Calculations on trigonal Ca(SCN)2·4H2O [P3221] with r²SCAN+rVV10 yield a formation enthalpy of -0.88 eV/atom.
Calculations on tetragonal Ag9ZnGa2 [P4/mmm] with r2SCAN yield a formation enthalpy of 0.01 eV/atom.
Calculations on tetragonal RbCu2F4 [I41/a] with r2SCAN yield a formation enthalpy of -1.99 eV/atom.
With r2SCAN, we obtain for Li2BaHfS4 [I-42m] a formation enthalpy of -1.85 eV/atom.
With r2SCAN, we obtain for orthorhombic ScMg2Al [Cmcm] a formation enthalpy of -0.20 eV/atom.
With r2SCAN, we obtain for TaWAl6 [P4/mmm] a formation enthalpy of -0.25 eV/atom.
With r2SCAN, we obtain for tetragonal UNiB4 [I4/mmm] a formation enthalpy of -0.53 eV/atom.
Calculations on tetragonal Pd3PtAu2 [P4/mmm] with r2SCAN yield a formation enthalpy of -0.07 eV/atom.
Calculations on monoclinic RhPt2Zn6 [C2/m] with r2SCAN yield a formation enthalpy of -0.44 eV/atom.
With r²SCAN+U, we obtain for rhombohedral MnMoF6 [R-3] a formation enthalpy of -2.83 eV/atom.
Calculations on LiSr3MoO6 [C2/c] with r²SCAN+U yield a formation enthalpy of -2.75 eV/atom.
With r²SCAN+rVV10, we obtain for triclinic C14H15ClCuN2O7 [P-1] a formation enthalpy of -0.44 eV/atom.
With r2SCAN, we obtain for monoclinic ScZrTi2N4 [P2/m] a formation enthalpy of -1.98 eV/atom.
Calculations on C14H17N3O2 [P-1] with r²SCAN+rVV10 yield a formation enthalpy of -0.09 eV/atom.
With r2SCAN, we obtain for monoclinic In4GaSn [C2/m] a formation enthalpy of 0.06 eV/atom.
Calculations on rhombohedral Ba8SbP3I4 [R-3m] with r²SCAN+rVV10 yield a formation enthalpy of -1.69 eV/atom.
Calculations on cubic Zr4Ru2N [Fd-3m] with r2SCAN yield a formation enthalpy of -0.94 eV/atom.
Calculations on orthorhombic Li2AgPbF8 [Cmmm] with r2SCAN yield a formation enthalpy of -2.25 eV/atom.
With r²SCAN+rVV10, we obtain for Cs3RuCl6 [C2/m] a formation enthalpy of -1.75 eV/atom.
With r²SCAN+U+rVV10, we obtain for Tl2VCl5 [P4/mmm] a formation enthalpy of -1.33 eV/atom.
Calculations on monoclinic Na2MnNpTe4 [P2/m] with r²SCAN+rVV10 yield a formation enthalpy of -0.99 eV/atom.
Calculations on tetragonal titanium beryllide (TiBe12) [I4/mmm] with r2SCAN yield a formation enthalpy of -0.16 eV/atom.
With r²SCAN+U, we obtain for monoclinic KMn5(SeO3)6 [C2/c] a formation enthalpy of -1.46 eV/atom.
With r²SCAN+U, we obtain for tetragonal Rb2MnV2O7 [P42/mnm] a formation enthalpy of -2.39 eV/atom.